First-principles data

GW (G0W0 from r2SCAN) predicts that CaGe2O5 in P-1, no. 2 has a calculated largest spacing between adjacent energy levels near the Fermi level of 5.187 eV and a calculated electronic gap between occupied and empty levels of 5.187 eV.
GFN1-xTB (tight binding) predicts that 8H-silicon carbide in P63mc, no. 186 has a calculated largest spacing between adjacent energy levels near the Fermi level of 2.158 eV and a calculated electronic gap between occupied and empty levels of 2.158 eV. Experimentally, it has a band gap of 2.86 eV (8H, indirect, exciton gap).
HSE06 gives the Bi_Te defect in HgGa2Se2Te2 in C2, no. 5 (substitution level 1/10) a calculated largest spacing between adjacent energy levels near the Fermi level of 0.975 eV and a calculated electronic gap between occupied and empty levels of 0.000 eV.
HISS gives Y3AlO6 in R-3 a calculated largest spacing between adjacent energy levels near the Fermi level of 7.201 eV and a calculated electronic gap between occupied and empty levels of 7.201 eV.
DD-RSH-CAM gives the Ag_Cu defect in stannite-type Cu2ZnSiTe4 (substitution level 1/8) a calculated largest spacing between adjacent energy levels near the Fermi level of 1.182 eV and a calculated electronic gap between occupied and empty levels of 1.182 eV. In experiments on undoped Cu2ZnSiTe4 (tetragonal, I-42m), the band gap is 1.47 eV.
LDA gives RuAsTe in P-1, no. 2 a calculated largest spacing between adjacent energy levels near the Fermi level of 0.812 eV and a calculated electronic gap between occupied and empty levels of 0.812 eV.
HSE06 gives fluorite-type mercuric fluoride a calculated largest spacing between adjacent energy levels near the Fermi level of 2.898 eV and a calculated electronic gap between occupied and empty levels of 2.898 eV.
DD-r2SCANH gives a neutral I vacancy (site 1 of 3) in Na4LiI5 in R-3m (30-atom cell) a calculated largest spacing between adjacent energy levels near the Fermi level of 3.226 eV, a calculated electronic gap between occupied and empty levels of 1.392 eV, a net spin magnetic moment per cell of 1 μ_B and a largest on-site spin moment of 0.024 μ_B.